Computed values

| Crystal | System | Method | Remark | (0/-1) charge transition level above the VBM of amorphous HfO2 [eV] | (-1/-2) charge transition level above the VBM of amorphous HfO2 [eV] |
|---|---|---|---|---|---|
| V_O with added S near the a-HfO2/a-SiO2 interface | in the amorphous HfO2, 0.3 Å away from interface 1 | HISS | one site in one model; the glass itself may hold the carrier; the same calculation in HSE06 missed its lab check | 5.79 | 6.27 |